Simulation summary

[r2SCAN+rVV10 on r2SCAN geometries] excess Sn atom in non-crystalline La2O3, charge q = +2, average of all cells (remark: not checked against measurements; a learned potential made the glass; a saddle is unconfirmed; a lower path may be missing; the glass settles at the lowest site, which raises the barrier): barrier for 10 Å migration out of its deepest site = 5.03 eV
[DD-PBE0 on HSE06 geometries] m-HfO2, complex of a Sr dopant on a Hf site and a Ta dopant on a Hf site (Sr_Hf–Ta_Hf), charge -2, spin 1/2, about C1 symmetry, nucleus: Hf with 7 O at 2.05 to 2.23 Å, 3.4 Å from the atom with the most spin (remark: hardly checked against measurements for such a metal; the isotropic part lacks core polarization): ¹⁷⁷Hf Fermi contact hyperfine interaction = 19.3 MHz, ¹⁷⁷Hf dipolar HFC A_dip (A∥ = A_iso + 2A_dip) = -0.34 MHz
[HISS] zinc blende GaP (F-43m), Sb dopant on a Ga site (Sb_Ga), overall spin moment 0 μB when the defect charge is 0, 1 μB when it is -1 (remark: from an extrapolated curve; such barriers missed their lab check, and real ones can be far lower): ΔE_b for e⁻ capture (Marcus), initial charge state 0 = 0.03 eV
[BEEF-vdW on rescaled rev-vdW-DF2 geometries] TiSi(210) slab with one H atom substituted at the Si site 0.7 Å below its Si/Ti-terminated surface, axes b < c < a, H sits at the side of the vacancy, whose formation is included (remark: the same calculation in rev-vdW-DF2 missed its lab check on pure metals): E_subst(H_Si) relative to ½ H2(g) and Si(s) = 2.16 eV, E_segr from a like site at 5.0 Å depth to this site (negative if exothermic) = 0.16 eV
[HSE06//r2SCAN+rVV10] hydroxylated monoclinic ZrO2(001), with 7.5 bridging OH per nm², after adsorbing 3.7 HCl per nm², reaction HCl(g) → HCl(surface, split or whole), 1.07 nm² cell (remark: not checked against measurements): average ΔE of reaction over the coverage range from zero to the present coverage = -1.18 eV, mean energy of reaction for raising the coverage from 1.9 per nm² to this value = -1.08 eV
[r2SCAN meta-GGA] zinc-blende GaAs (F-43m), B on Ga's site next to Cu on Ga's site, charge 0 (remark: the ground state's spin is unsure): net Bader charge of one gallium atom located 5.9 Å from the centre of the defect = 0.66 e
[r2SCAN meta-GGA] non-crystalline In–Ga–Zn oxide with [In]:[Ga]:[Zn] = 1:4:1, O atom (bonded to 2 In, 1 Ga and 1 Zn at 1.94 to 2.16 Å), quenched structure 4, no defects (remark: such values missed their lab check; a learned potential made the glass): electric quadrupole coupling constant C_Q of the O-17 nucleus = 2.00 MHz, quadrupolar asymmetry = 0.57
[r2SCAN+rVV10] wurtzite GaN with Ca on 18.8% of the cation sites and compensating vacancies on 6.25% of the N sites, 0 GPa, Ga39Ca9N45 quasirandom supercell, single configuration: effective coordination number of gallium = 3.8, d_mean(Ga), bond length = 1.944 Å, effective coordination number of calcium = 3.6, d_mean(Ca), bond length = 2.301 Å, effective coordination number of nitrogen = 3.6, d_mean(N), bond length = 1.957 Å